First-principles data

Si(100)-(2×1):H with one H on each dimer atom, etch step H2O2(g) → H2O (near the surface, with no covalent bond to it) + O (on the site's own Si and its neighbour Si), with the surface's Si-Si (the named bond) parted (the first reaction of H2O2 near the Si-Si dimer bond of (*Si)2(*SiH)Si(OH)), 1.18 nm² surface cell by transition-state theory on HSE06-D3(BJ)//r2SCAN+rVV10 (remark: r2SCAN+rVV10 missed its lab check on barriers; another bond may react more easily) -> lg(r/s⁻¹) per free surface site at 25 °C, starting from the gas at a pressure of 1 Torr -9.3, lg(r/s⁻¹) per free surface site at 250 °C, starting from the gas at a pressure of 1 Torr -4.7, lg(r/s⁻¹) per free surface site at 600 °C, starting from the gas at a pressure of 1 Torr -2.0, log10 of the rate constant (s⁻¹) from the adsorbed state at 25 °C -4.2, log10 of the rate constant (s⁻¹) from the adsorbed state at 250 °C 2.6, log10 of the rate constant (s⁻¹) from the adsorbed state at 600 °C 6.3
hydroxylated (101) face of α-cristobalite (SiO2) bearing 4.9 Q³ silanols per nm², etch step (*CH2)SiF2(CH3) + HCl(g) → *CH3 + SiClF2(CH3)(g) (HCl breaking the last Si-C back bond), 1.63 nm² surface cell by transition-state theory on r2SCAN+rVV10 (remark: this method missed its lab check on barriers) -> log10 of the rate of passage through the TS in s⁻¹ per free site from the gas-phase reactant at 1 Torr and 25 °C -20.6, log10 of the rate of passage through the TS in s⁻¹ per free site from the gas-phase reactant at 1 Torr and 250 °C -10.7, log10 of the rate of passage through the TS in s⁻¹ per free site from the gas-phase reactant at 1 Torr and 600 °C -5.4, log10 of the rate constant in s⁻¹ for reaction from the adsorbed state at 25 °C -18.0, log10 of the rate constant in s⁻¹ for reaction from the adsorbed state at 250 °C -5.0, log10 of the rate constant in s⁻¹ for reaction from the adsorbed state at 600 °C 1.8
Si(001)-(2×1) with all other surface sites capped by H, reaction Si3H8(g) → SiH(SiH3)2* + H* (dissociative adsorption; SiH(SiH3)2 goes to the Ge atom and H to the Si atom) at the two atoms of one dimer (bare Si and bare Ge), 2.36 nm² surface cell by transition-state theory on HSE06-D3(BJ)//r2SCAN+rVV10 (remark: r2SCAN+rVV10 missed its lab check on barriers) -> log rate (base 10, s⁻¹ per free site) with the gas at 1 Torr as the initial state, at 400 °C 3.9, log rate (base 10, s⁻¹ per free site) with the gas at 1 Torr as the initial state, at 600 °C 3.3, log rate (base 10, s⁻¹ per free site) with the gas at 1 Torr as the initial state, at 800 °C 2.9, log rate (base 10, s⁻¹ per free site) with the gas at 1 Torr as the initial state, at 1000 °C 2.6, log10 of the rate constant in s⁻¹ from the adsorbed state at 400 °C 10.0, log10 of the rate constant in s⁻¹ from the adsorbed state at 600 °C 10.5
H-terminated Ge(100)-(2×1) with one H per dimer atom, reaction Ge-H* + InMe3 → Ge-InMe2* + CH4 (ligand exchange on a hydrogen-ended surface), 1.28 nm² surface cell by transition-state theory on ωB97M-V//r2SCAN+rVV10 (remark: not checked against measurements) -> log rate (base 10, s⁻¹ per free site) with the gas at 1 Torr as the initial state, at 100 °C -8.3, log rate (base 10, s⁻¹ per free site) with the gas at 1 Torr as the initial state, at 200 °C -6.5, log rate (base 10, s⁻¹ per free site) with the gas at 1 Torr as the initial state, at 300 °C -5.3, log rate (base 10, s⁻¹ per free site) with the gas at 1 Torr as the initial state, at 400 °C -4.4, log10 of the rate constant in s⁻¹ from the adsorbed state at 100 °C -3.2, log10 of the rate constant in s⁻¹ from the adsorbed state at 200 °C 0.2